Computed values

At the CHGNet 0.3.0+D3(BJ) (machine-learned potential) level, K2LaNb5O15 (space group P4/mbm) (-3.6% biaxial strain in the (001) plane) shows an E$_{strain}$ of 35.34 meV per atom and an avg. in-plane stress (+ = tension) of -11.35 GPa.
According to PET-MAD-S 1.6 (machine-learned potential), Zr2Pd2InP (space group I-42d) (+0.75% biaxial strain in the (100) plane) has an E$_{strain}$ of 0.952 meV per atom and an avg. in-plane stress (+ = tension) of 1.048 GPa.